First-principles data

a-HfO2 with an OH site density of 6.7 sites/nm², reaction O-H* + HfCp(NMe2)3 → O-Hf(C5H5)(NMe2)2* + HNMe2 (HfCp(NMe2)3 = (cyclopentadienyl)tris(dimethylamido)hafnium) at a full inhibitor layer of 1-hexyne (bound by BuCCH + OH* → C6H9* + H2O; 5.0 per nm²), surface cell area 1.19 nm², p = 10 Pa by transition-state theory on rev-vdW-DF2//r2SCAN+rVV10 (remark: not checked against measurements; from a constrained structure, not a true saddle; one patch of a glass that a learned potential made; the final products' energy is unknown; with estimated vibrations) => log10 of the net rate per site in s⁻¹ at 150 °C, ignoring competing reactions -95.2, log10 of the net rate per site in s⁻¹ at 250 °C, ignoring competing reactions -78.4, log10 of the net rate per site in s⁻¹ at 350 °C, ignoring competing reactions -67.0
bare TiN(100), reaction [C5HF6O2]* + MoO2Cl2 → Cl* + [C5HF6O2]MoO2Cl* at a full inhibitor layer of hexafluoroacetylacetone (enol) (bound by Hhfac → C5HO2F6* + ½ H2; 2.8 per nm²), less one molecule per cell,, 1.78 nm² cell, gas at 10 Pa by transition-state theory on r2SCAN+rVV10 (remark: not checked against measurements; from a constrained structure, not a true saddle; in the adsorbed product the ligand only bridges to the surface; its electronic state is in doubt; no saddle was found; other bonds change too; with estimated vibrations) => log10 of the net rate per site in s⁻¹ at 250 °C, ignoring competing reactions 4.2, log10 of the net rate per site in s⁻¹ at 400 °C, ignoring competing reactions 4.2, log10 of the net rate per site in s⁻¹ at 550 °C, ignoring competing reactions 4.1
Ru(0001), with a full layer of H in fcc hollows, reaction RuCp2 → Ru(C5H5)* + C5H5* (RuCp2 = bis(cyclopentadienyl)ruthenium), 1.01 nm² cell, gas at 10 Pa by transition-state theory on optB88-vdW//r2SCAN+rVV10 (remark: r2SCAN+rVV10 missed its lab check on sticking probabilities; another reaction may be faster; the product can fall back, so it assumes a further step that takes 1 s; the saddle covers only part of the step; the saddle may be that of another motion; with estimated vibrations) => log10 of the net rate per site in s⁻¹ at 150 °C, ignoring competing reactions -15.3, log10 of the net rate per site in s⁻¹ at 250 °C, ignoring competing reactions -14.5, log10 of the net rate per site in s⁻¹ at 350 °C, ignoring competing reactions -14.2, log10 of the net rate per site in s⁻¹ at 450 °C, ignoring competing reactions -14.0
bare Cu(111), reaction [C6H8]H* + RuO4 → [C6H8]ORuO2(OH)* at a full inhibitor layer of 1-hexyne (bound by BuCCH → C6H9* + ½ H2; 6.1 per nm²), 1.48 nm² cell, gas at 10 Pa by transition-state theory on r2SCAN+rVV10 (remark: not checked against measurements; an unconfirmed saddle; each molecule is taken to wait as the bound ion; the adsorbed precursor is ionized, so this holds only at about one per cell; with estimated vibrations) => log10 of the net rate per site in s⁻¹ at 250 °C, ignoring competing reactions -1.8, log10 of the net rate per site in s⁻¹ at 350 °C, ignoring competing reactions -1.7
a-Al2O3 with an OH site density of 7.2 sites/nm², reaction SiPh(OMe)3 → SiPh(OMe)2* + OMe* (with one of the surface's OH pulled off it and onto the Si, so that the unit has no bond to the surface; SiPh(OMe)3 = trimethoxy(phenyl)silane), surface cell area 2.22 nm², p = 10 Pa by transition-state theory on HSE06-D3(BJ)//r2SCAN+rVV10 (remark: r2SCAN+rVV10 missed its lab check on sticking probabilities; a higher saddle may lie on the way; a product has no bond to the surface, and might desorb; one patch of a glass that a learned potential made; the product can fall back, so it assumes a further step that takes 1 s; the slab has a lower form; with estimated vibrations) => log10 of the net rate per site in s⁻¹ at 150 °C, ignoring competing reactions -5.6, log10 of the net rate per site in s⁻¹ at 250 °C, ignoring competing reactions -6.1, log10 of the net rate per site in s⁻¹ at 350 °C, ignoring competing reactions -7.8, log10 of the net rate per site in s⁻¹ at 450 °C, ignoring competing reactions -9.0
amorphous TiO2 with adsorbed O-Mo(PhEt)(PhEt·H)* (OH density 4.1 per nm²) from the addition of bis(ethylbenzene)molybdenum to O-H* with no gas-phase byproduct, reaction Mo(PhEt)(PhEt·H)* + H2 → MoH(PhEt)(PhEt·H)* + H* (with that H on an atom that held the fragment), surface cell area 1.46 nm², p = 10 Pa by transition-state theory on optB88-vdW//r2SCAN+rVV10 (remark: not checked against measurements; a by-product's leaving isn't counted; a lower path may exist; a product has no bond to the surface, and might desorb; one patch of a glass that a learned potential made; other bonds change too; the precursor's own reaction is doubtful; the product can fall back, so it assumes a further step that takes 1 s; with estimated vibrations) => log10 of the net rate per site in s⁻¹ at 150 °C, ignoring competing reactions -12.6, log10 of the net rate per site in s⁻¹ at 250 °C, ignoring competing reactions -12.2, log10 of the net rate per site in s⁻¹ at 350 °C, ignoring competing reactions -11.9, log10 of the net rate per site in s⁻¹ at 450 °C, ignoring competing reactions -11.7
a-SiO2 with an OH site density of 4.1 sites/nm², reaction O-H* + AlH3(NMe3) → O-AlH2(NMe3)* + H2 (AlH3(NMe3) = trihydrido(trimethylamine)aluminium) at a full inhibitor layer of (dimethylamino)trimethylsilane (bound by SiMe3(NMe2) + H* → SiC3H9* + C2H7N; 2.8 per nm²), less one molecule per cell,, surface cell area 1.45 nm², p = 10 Pa by transition-state theory on ωB97M-V//r2SCAN+rVV10 (remark: not checked against measurements; one patch of a glass that a learned potential made; the slab has a lower form; with estimated vibrations) => log10 of the net rate per site in s⁻¹ at 150 °C, ignoring competing reactions -3.8, log10 of the net rate per site in s⁻¹ at 250 °C, ignoring competing reactions -3.2, log10 of the net rate per site in s⁻¹ at 350 °C, ignoring competing reactions -2.9
clean W(110), reaction HfI4 → HfI4* (between the inhibitors) at a full inhibitor layer of (dimethylamino)trimethylsilane (bound by SiMe3(NMe2) → SiC5H14N* + ½ H2; 2.0 per nm²), surface cell area 1.48 nm², p = 10 Pa by transition-state theory on r2SCAN+rVV10 (remark: not checked against measurements; from a constrained structure, not a true saddle; other bonds change too; the inhibitors move aside, over an unknown barrier; the top may be a constrained point on the way into the layer; with estimated vibrations) => log10 of the net rate per site in s⁻¹ at 150 °C, ignoring competing reactions 1.5, log10 of the net rate per site in s⁻¹ at 250 °C, ignoring competing reactions 0.9, log10 of the net rate per site in s⁻¹ at 350 °C, ignoring competing reactions 0.5
bare Co(0001), reaction [C2H5O]* + MoCl5 → Cl* + [C2H5O]MoCl4* at a full inhibitor layer of ethanol (bound by EtOH → C2H5O* + ½ H2; 5.4 per nm²), less one molecule per cell,, 1.47 nm² cell, gas at 10 Pa by transition-state theory on optB88-vdW//r2SCAN+rVV10 (remark: not checked against measurements; from a constrained structure, not a true saddle; its electronic state is in doubt; the product can fall back, so it assumes a further step that takes 1 s; the reference layer relaxed to a lower form; with estimated vibrations) => log10 of the net rate per site in s⁻¹ at 250 °C, ignoring competing reactions 0.9, log10 of the net rate per site in s⁻¹ at 400 °C, ignoring competing reactions 3.1, log10 of the net rate per site in s⁻¹ at 550 °C, ignoring competing reactions 2.6